YPtAs in P$\bar{6}$m2 by MACE-MPA-0 (machine-learned potential) → shear modulus (VRH average) 45.40 GPa, Hill-averaged Young's modulus 120.6 GPa, C11 223.6 GPa, C12 135.8 GPa, C13 65.57 GPa, C33 136.7 GPa
Y$_{3}$Ni$_{2}$Cu in P4/mmm by PET-OMat-S (machine-learned potential) → shear modulus (VRH average) 32.40 GPa, Hill-averaged Young's modulus 85.61 GPa, C11 122.7 GPa, C12 58.92 GPa, C13 57.50 GPa, C33 124.4 GPa
TiTaNb in I4mm by PET-OMat-S (machine-learned potential) → shear modulus (VRH average) 13.98 GPa, Hill-averaged Young's modulus 40.49 GPa, C11 172.4 GPa, C12 96.59 GPa, C13 120.2 GPa, C33 154.4 GPa
LaIrGa$_{3}$ in I4mm by MACE-MPA-0 (machine-learned potential) → shear modulus (VRH average) 26.44 GPa, Hill-averaged Young's modulus 70.95 GPa, C11 101.7 GPa, C12 39.66 GPa, C13 75.61 GPa, C33 130.5 GPa
Ba4Pt2ZnCuSb4 in Imm2 by MACE-MPA-0 (machine-learned potential) → shear modulus (VRH average) 23.23 GPa, Hill-averaged Young's modulus 59.18 GPa, maximum phonon frequency at Γ (simulation cell) 162.2 1/cm, Poisson's ratio (Voigt–Reuss–Hill average) 0.274, longitudinal sound velocity v$_{l}$ (polycrystalline) 3.247 km s⁻¹, transverse elastic wave velocity in the polycrystal 1.811 km s⁻¹
calcium cyanamide (CaCN$_{2}$) in P6$_{3}$/mmc by DFT-PBEsol → shear modulus (VRH average) 19.04 GPa, Hill-averaged Young's modulus 52.69 GPa, C11 103.2 GPa, C12 39.94 GPa, C13 56.03 GPa
MgBeSbH in P3m1 by PET-OMAD-S (machine-learned potential) → shear modulus (VRH average) 17.80 GPa, Hill-averaged Young's modulus 48.59 GPa, C11 88.38 GPa, C12 62.77 GPa, C13 38.20 GPa, C33 88.53 GPa
CsRb$_{2}$InCl$_{4}$ in P2/m by PET-OMat-S (machine-learned potential) → shear modulus (VRH average) 6.80 GPa, Hill-averaged Young's modulus 17.58 GPa, maximum phonon frequency at Γ (simulation cell) 142.0 1/cm, Poisson's ratio (Voigt–Reuss–Hill average) 0.293, longitudinal sound velocity v$_{l}$ (polycrystalline) 2.765 km s⁻¹, transverse elastic wave velocity in the polycrystal 1.496 km s⁻¹
LaTaN2O in Pmc21 by PET-OMat-S (machine-learned potential) → shear modulus (VRH average) 81.53 GPa, Hill-averaged Young's modulus 208.4 GPa, Poisson's ratio (Voigt–Reuss–Hill average) 0.278, longitudinal sound velocity v$_{l}$ (polycrystalline) 5.455 km s⁻¹, transverse elastic wave velocity in the polycrystal 3.024 km s⁻¹, Debye temperature from elastic constants 420.6 K
Cs$_{2}$Te$_{5}$ in C2/m by PET-OMAD-S (machine-learned potential) → shear modulus (VRH average) 8.21 GPa, Hill-averaged Young's modulus 21.19 GPa, Poisson's ratio (Voigt–Reuss–Hill average) 0.291, longitudinal sound velocity v$_{l}$ (polycrystalline) 2.273 km s⁻¹, transverse elastic wave velocity in the polycrystal 1.233 km s⁻¹, Debye temperature from elastic constants 120.0 K
Mn4SSeTe2 in R3m, no. 160 by PET-OMat-S (machine-learned potential) → shear modulus (VRH average) 10.92 GPa, Hill-averaged Young's modulus 29.72 GPa, C11 50.75 GPa, C12 25.19 GPa, C13 25.84 GPa, C33 65.98 GPa
Pt$_{2}$AgGa in P4/mmm by PET-OMat-S (machine-learned potential) → shear modulus (VRH average) 52.89 GPa, Hill-averaged Young's modulus 142.6 GPa, C11 259.9 GPa, C12 92.03 GPa, C13 124.9 GPa, C33 204.0 GPa
titanium mononitride (TiN) in Pm$\bar{3}$m by PET-OMAD-S (machine-learned potential) → shear modulus (VRH average) 85.16 GPa, Hill-averaged Young's modulus 225.1 GPa, C11 383.5 GPa, C12 124.0 GPa, C44 63.82 GPa, Poisson's ratio (Voigt–Reuss–Hill average) 0.322; vs lab value: TiN (Fm-3m): shear modulus = 173 GPa (Brillouin scattering), Young's modulus = 440 GPa, Poisson's ratio = 0.25
ordered Ag$_{2}$Te$_{0.5}$Se$_{2.5}$ in I4/m by SevenNet-l3i5 (machine-learned potential) → shear modulus (VRH average) 14.62 GPa, Hill-averaged Young's modulus 40.47 GPa, C11 79.23 GPa, C12 43.77 GPa, C13 43.92 GPa, C33 104.0 GPa
Ca$_{2}$FeO$_{3}$ in Immm by DFT-HSE06 (remark: doubtful) → shear modulus (VRH average) 61.63 GPa, Hill-averaged Young's modulus 157.2 GPa, largest atomic spin magnetic moment 3.482 μ_B, Poisson's ratio (Voigt–Reuss–Hill average) 0.276, longitudinal sound velocity v$_{l}$ (polycrystalline) 7.136 km s⁻¹, transverse elastic wave velocity in the polycrystal 3.972 km s⁻¹
Ba2Zn2As2O in I4/mmm by MACE-MPA-0 (machine-learned potential) → shear modulus (VRH average) 18.81 GPa, Hill-averaged Young's modulus 47.41 GPa, C11 66.19 GPa, C12 52.67 GPa, C13 13.23 GPa, C33 38.16 GPa
Ca$_{3}$Se$_{2}$Te in P$\bar{3}$m1 by PET-OMAD-S (machine-learned potential) → shear modulus (VRH average) 29.96 GPa, Hill-averaged Young's modulus 73.59 GPa, C11 82.48 GPa, C12 22.72 GPa, C13 29.99 GPa, C33 75.82 GPa
RuCu$_{2}$Al$_{2}$ in P3m1 by PET-MAD-S 1.6 (machine-learned potential) → shear modulus (VRH average) 48.21 GPa, Hill-averaged Young's modulus 128.4 GPa, C11 192.1 GPa, C12 104.0 GPa, C13 71.17 GPa, C33 269.9 GPa
MgIn$_{2}$SnO$_{6}$ in P$\bar{3}$m1 by PET-OMat-S+D3(BJ) (machine-learned potential) → shear modulus (VRH average) 28.76 GPa, Hill-averaged Young's modulus 77.77 GPa, C11 200.0 GPa, C12 97.23 GPa, C13 84.32 GPa, C33 69.02 GPa
VGa$_{3}$ in I4/mmm by SevenNet-0 (machine-learned potential) → shear modulus (VRH average) 19.25 GPa, Hill-averaged Young's modulus 54.70 GPa, C11 131.0 GPa, C12 127.4 GPa, C13 86.32 GPa, C33 171.9 GPa
CaLaNS in R3m by DFT-PBEsol → shear modulus (VRH average) 40.25 GPa, Hill-averaged Young's modulus 104.5 GPa, C11 136.1 GPa, C12 72.43 GPa, C13 53.14 GPa
In3Al2As2Bi3 in Imm2 by DFT (LDA) → shear modulus (VRH average) 23.50 GPa, Hill-averaged Young's modulus 60.86 GPa, Poisson's ratio (Voigt–Reuss–Hill average) 0.295, longitudinal sound velocity v$_{l}$ (polycrystalline) 3.553 km s⁻¹, transverse elastic wave velocity in the polycrystal 1.916 km s⁻¹, Debye temperature from elastic constants 203.8 K
In$_{2}$SnTe$_{2}$S$_{3}$ in P1 by PET-OMAD-S (machine-learned potential) → shear modulus (VRH average) 6.58 GPa, Hill-averaged Young's modulus 16.87 GPa, maximum phonon frequency at Γ (simulation cell) 355.2 1/cm, Poisson's ratio (Voigt–Reuss–Hill average) 0.282, longitudinal sound velocity v$_{l}$ (polycrystalline) 2.251 km s⁻¹, transverse elastic wave velocity in the polycrystal 1.241 km s⁻¹
CaV$_{2}$PdO$_{8}$ in P$\bar{3}$ by DFT-PBEsol → shear modulus (VRH average) 21.27 GPa, Hill-averaged Young's modulus 53.95 GPa, C11 64.40 GPa, C12 1.85 GPa, C13 46.08 GPa